Calculated properties

[rev-vdW-DF2 on r²SCAN+rVV10 geometries] amorphous GeO2 network, reaction Ge-O + CH3OH → Ge-OCH3 + H-O of one molecule with one Ge-O bond, lowest obtained in a survey of bonds of the same type (remark: barely checked against measurements; a learned potential made the glass; probably about 0.2 eV too low, to judge by coupled cluster on molecules; the attacked bond doesn't fully break): ETS (vs. free gas + empty glass) = -0.26 eV
[DFT (r2SCAN)] a-In-Ga-O (cation ratio In:Ga = 1:5), 13 O atoms (those within 4 Å of the defect) at an O vacancy holding one H (charge +1; as H on metal; the missing O was bonded to 1 In and 2 Ga; nearest metals Ga at 2.0 Å, In at 2.1 Å, Ga at 3.0 Å, Ga at 3.1 Å and Ga at 3.6 Å) (remark: not checked against measurements; a learned potential made the glass; without the cell's charged background, about 0.2 eV higher per unit of positive charge): mean O 1s binding energy shift in the initial-state approximation, relative to the same atoms without the defect = 0.04 eV
[DFT (r2SCAN)] trivalent germanium defect bonded to three oxygen atoms near the boundary between nitrided GeO2 and (001) germanium, 5.1 Å into the amorphous GeO2 from interface 1, total charge 0, reaction: Ge• + HF → Ge-F + H (remark: one path at one site in one model; the released atom ends up bonded, not free; only H's modes are counted; not checked against measurements): zero-point energy of the transition state minus that of the reactant state, with hydrogen = -0.188 eV, ZPE correction to Ea,fwd with D in place of H = -0.133 eV, zero-point vibrational energy correction to the reverse activation barrier, ordinary hydrogen (¹H) = -0.084 eV, change in reverse barrier height due to zero-point energy, D case = -0.060 eV, ΔZPE of reaction for H = -0.104 eV, zero-point energy contribution to ΔE of reaction, with deuterium = -0.074 eV
[harmonic transition-state theory on rev-vdW-DF2] reaction Rh(hfac)(CO)2* → Rh(hfac)(CO)* + CO* on Rh(111) precovered with 5.7 CO per nm², 1.57 nm² cell, hfac: hexafluoroacetylacetonate (remark: this method missed its lab check on clean surfaces' barriers; may be too fast, as any rise to the separated fragments isn't counted): log10(kf/s⁻¹) at 200 °C = 10.4, log10(kf/s⁻¹) at 300 °C = 11.0, log10(kf/s⁻¹) at 400 °C = 11.3, log10(reaction probability per collision from the gas) at 300 °C, site blocking by the layer ignored = 0.0